First-principles data

| compound | symmetry | case | method | result |
|---|---|---|---|---|
| Ge13C | I-4m2 | (001) biaxial strain, ε = -2% | GFN1-xTB (tight binding) | volume per atom 22.1 Å^3/atom |
| V2Sn | I4/mmm | (100) biaxial strain, ε = -1% | GAM | lowest Γ-point phonon frequency excluding acoustic modes (imaginary reported as negative) 201.8 cm^-1 |
| rock-salt ZrN | Fm-3m | (111) biaxial strain, ε∥ = -2.4%, ε⊥ = 0 | GGA-PBEsol | lowest Γ-point phonon frequency excluding acoustic modes (imaginary reported as negative) 550.8 cm^-1 |
| ScZr2Zn | I-4m2 | - | GGA-PBEsol | lowest Γ-point phonon frequency excluding acoustic modes (imaginary reported as negative) 34.03 cm^-1 |
| ordered Mg0.5Zn0.5O | R3m | -4.5% uniaxial deformation along [11-20], cell otherwise fixed | r²SCAN | mean NN distance 1.937 Å; shortest bond length from Zn to its first coordination sphere 1.951 Å; longest Zn–X distance (X = first-shell neighbor) 1.959 Å |
| TaZrVN3 | P3 | lattice fixed to that of TaNbVN3 | GGA-PBEsol | DOS near EF (about ±0.4 eV) 0.326 states/eV per atom |
| CuAg4In3 | P-6m2 | - | PET-OMat-S (machine-learned potential) | VRH shear modulus G 10.80 GPa; E_Hill 30.56 GPa; elastic constant C11 83.08 GPa; elastic constant C12 58.06 GPa; elastic constant C13 39.82 GPa; elastic constant C33 94.37 GPa |
| Ca3CdO4 | Cmmm | - | GGA-PBEsol | ΔHf -2.57 eV atom⁻¹ |